Calculated properties

2H-SiC, (21-30) slab; r²SCAN; surface formation energy: 2.83 J/m2 [measured: SiC (hexagonal, P63mc): mean surface energy = 3 J/m²]